BiSb3Se3Te3 in Cm, phosphorus replacing tellurium (site 3 of 3), 1/9 substitution | PBE+D3(BJ) | substitution energy: 1.1 eV